DFT results

We ran DFT-PBEsol on Zr2SiGe (space group Pmn21) and found that its a is 3.823 Å, its lattice parameter b is 6.995 Å and its unit-cell edge length c is 5.323 Å.

When the As_Se defect (site 4 of 7) in trigonal ordered In0.875Ga0.125Te0.125Se0.875 (space group P3m1, trigonal) (1 in 28) is calculated with PBE+D3(BJ), the a is 4.056 Å, the unit-cell edge length c is 32.88 Å, the average bond length at the dopant site (3 nearest neighbors) is 2.604 Å and the lattice volume change on a per-atom basis is -0.330 %.

When a (11-20)-oriented trigonal In2CO surface (space group P3m1, trigonal) (3.7 Å film) is calculated with DFT-PBE, the theoretical E_g (direct) is 0.833 eV.

We ran DFT-PBE on the (111) surface of L12 PtNi3 (space group Pm-3m) (6.3 Å film) and found that its specific surface energy is 1.77 J m-2.

When LaLuO3 (space group P21/m) is calculated with PBE0@PBE, the theoretical E_g (direct) is 6.760 eV. In experiments on LaLuO3 (perovskite, Pnma), the optical gap is 5.6 eV.

We ran DFT-PBE on F substituting for O (next to 2 Ti) in Ba2TiTaO6 (space group Cmmm) (1 in 18) (remark: doubtful: it includes the strain energy of another functional's geometry) and found that its substitution energy E_sub is -0.11 eV.

We ran WC on rhombohedral dicalcium nitride (Ca2N) (space group R-3m, rhombohedral) and found that its electronic density of states near the Fermi level (within about 0.2 eV) is 0.300 states/eV per atom and its mean Fermi velocity ⟨v_F⟩ is 4.589 10⁵ m/s.

We ran DFT-PBE on trigonal ordered Ga0.5Al0.5N (space group P3m1, trigonal) and found that its theoretical E_g (direct) is 2.587 eV.